Simulation summary

Crystal; Symmetry; System; Theory; Result
TiHf2S4Se2; -; two-dimensional crystal; HSEsol; E_vac − E_CBM 5.2 eV
PdNaKSe2; Cmc2_1, #36; Fe-on-Pd substitution, 1 in every 6 substituted; DFT (PBEsol); calculated HOMO-LUMO energy gap ΔEHL 0.054 eV
InZn3Pt4Sr2; P-4m2, #115; neutral Sr on the Pt site (site 1 of 3), 30-atom supercell; r2SCAN meta-GGA; "average outward movement of the atoms coordinating the defect site 0.268 Å; maximum host-atom displacement 0.268 Å"
In6Ir; P4/mmm, #123; Mg-on-In substitution (site 1 of 3), 1 in every 24 substituted; r2SCAN meta-GGA; "a 4.603 Å; cell parameter along the c axis 7.849 Å; ⟨dNN⟩ (dopant site, 12-fold coordination) 3.254 Å; change in average atomic volume -1.409 %"